optB88-vdW//rev-vdW-DF2 run on CH3O adsorbed on Ru(0001) precovered with 1.3 PhEt per nm², 1.59 nm² cell, PhEt: ethylbenzene (remark: the same calculation in rev-vdW-DF2 missed its lab check on clean surfaces; the clean surface's cell may differ in width) finished: adsorption energy relative to that on the clean surface (positive = destabilized) = 0.14 eV
r²SCAN+rVV10//rev-vdW-DF2 run on O adatom on the Mo(110) surface with an initial O areal density of 6.8 nm⁻², 1.75 nm² surface supercell (remark: the same calculation in rev-vdW-DF2 missed its lab check on clean surfaces; the clean surface's cell may differ in width) finished: adsorption energy relative to that on the clean surface (positive = destabilized) = 0.38 eV